Crystal & Symmetry & System & Theory & Remark & Result \\
\hline
(0001)-oriented α-Al$_2$O$_3$ with its surface hydroxylated to 15.3 bridging OH per nm² & - & surface O atom (bonded to H and 2 Al, and to Al of the adsorbate; level with the adsorbate-free surface's top heavy atom; one of 2 alike) beside the adsorbed product of the step O-H* + Al(OiPr)3 → O-Al(OiPr)2* + iPrOH, areal coverage of 0.73 per square nanometer & HSE06 ΔSCF on r2SCAN+rVV10 geometries & its lab check passed, but had no case like this; the product may have lower forms & core-level O 1s binding energy (from the vacuum level of the adsorbate-free surface, calibrated to one measured line) 536.24 eV; core-level O 1s binding-energy shift (relative to the substrate's own line) 2.08 eV \\
clean Al-adatom-reconstructed AlN(0001)-2×2 & - & reaction NH2N(CH3)2(g) → NH2* + N(CH3)2* (dissociative adsorption; NH2 goes to the Al rest atom and N(CH3)2 to the Al adatom) at an adatom and the nearest rest atom (bare Al and bare Al), 1.00 nm² supercell & r2SCAN+rVV10 & - & length of the new N-Al bond in the product (shorter of two) 1.80 Å; length of the new N-Al bond in the product (longer of two) 1.91 Å \\
HCHO(ads) on Rh(111) with an initial acetylacetonate coverage of 1.9 per nm² & - & 1.57 nm² cell, acac: acetylacetonate & rev-vdW-DF2 & - & net Bader charge on the adsorbate -0.44 e; work function change on adsorption -0.03 eV; highest harmonic wavenumber of the adsorbate 2986 cm-1 \\
first transition state in the aqueous cleavage of the Ti-N bond of TiF3-NHTi(OH)3 (a cluster model of the oxidised surface of a nitride of Ti) by HF2⁻ & - & 3 further explicit waters, etchant at 1 mol/L, a path on which the metal first binds the new group; at this point: Ti-F forms and H transfer & B3LYP-D4/C-PCM & - & Ti-N distance (bond to the leaving group) 2.179 Å; magnitude of the imaginary frequency 159 cm-1; Ti-F distance (forming bond) 2.309 Å; angle between the forming bond and the bond to the leaving group 110 degrees \\
cubic platinum dialuminide & Fm$\bar{3}$m, cubic & vacancy-assisted tantalum migration, occupying the Al lattice site, associated with a missing Al atom & RPBE on r2SCAN geometries & the same calculation in r2SCAN missed its lab check & activation energy of diffusion at a fixed vacancy concentration 1.21 eV \\
(0001) face of β-Si$_3$N$_4$ bearing 6.0 NH$_2$ and 6.0 NH per 100 Å² & - & reaction N-SiH(NH2)2* + NH3 → N-Si(NH2)3* + H2 (co-reactant's ligand exchange; following N-H* + SiH2Cl2 → N-SiH2Cl* + HCl and then N-SiH2Cl* + NH3 → N-SiH2(NH2)* + HCl and then N-SiH2(NH2)* + NH3 → N-SiH(NH2)2* + H2; the grafted Si is bonded to one NH of the surface), 1.50 nm² supercell & r2SCAN+rVV10 & - & length of the new Si-N bond in the product 1.71 Å \\
the gas-phase dissociative electron attachment e⁻ + Ni(dmae)2 → Ni(dmae)⁻ + dmae & - & dmae: 2-dimethylaminoethoxo & ωB97M-V//ωB97X-D3(BJ) & not checked against measurements; a ground state's spin is unsure & thermochemical threshold energy at 0 K 4.22 eV \\
bare W(110) & - & Hf atom (bonded to 3 N and C, and to 3 W of the surface) of intact adsorbed HfCp(NMe2)3, coverage 0.88 per nm² & r2SCAN ΔSCF on r2SCAN+rVV10 geometries & its lab check passed, but had no case like this; partly dissociated, with a bond stretched by over 18%; its calibration, in a metal, may not carry over; less sure for a transition metal in a compound & core-level Hf 4f7/2 binding energy (from the Fermi level, calibrated to one measured line) 14.99 eV \\
interface model of orthorhombic Hf$_{0.5}$Zr$_{0.5}$O$_2$(100) on a-SiO$_2$ & - & Hf atom (bonded to 7 O at 2.03 to 2.57 Å; 3.7 Å from the defect's centre; 1.0 Å into the orthorhombic Hf0.5Zr0.5O2 from the interface) at an O vacancy with added 2 H (charge +4; 0.7 Å into the amorphous SiO2 from the interface) in a stack & HSE06 & one small model of the interface; the alloy is an ordered stand-in; the passivant doesn't stay bonded at the defect & intrinsic-atomic-orbital (IAO) charge of Hf (ground state) 1.65 e \\
O-modified Cl:Si$_{0.5}$Ge$_{0.5}$(100)-(2×1) (13.1 O adsorbed per nm², initially one Cl per dimer atom) & - & 1.23 nm² surface cell & rev-vdW-DF2//r2SCAN+rVV10 & a rebuilt layer, which a real surface needn't reach; one random arrangement of the alloy; r2SCAN+rVV10 missed its lab check on level shifts & shift of the vacuum level from the unmodified surface (against the potential deep in the slab) -0.18 eV \\
Σ9 (221)[1$\bar{1}$0] symmetric tilt grain boundary in fcc Ir & - & elongated normal to the grain boundary at 0 K with transverse dimensions constrained, 76-site bicrystal of least width 5.4 Å, boundaries separated by 13 Å, 450 eV plane-wave cutoff, strain based on the clean bicrystal's length, positive values tensile & r²SCAN & not fully relaxed & normal stress (at 9.75% strain) 22.2 GPa; normal stress (at 10.5% strain) 22.0 GPa; normal stress (at 12% strain) 22.1 GPa \\
zinc-blende InP & F-43m & interstitial P, net spin 0 μB at charge +1 and 1 μB at charge 0 & HSE06 & one vibration describes it poorly; from an extrapolated curve; such values missed their lab check & Huang Rhys factor (charge 0, from the geometry of charge +1) 76 \\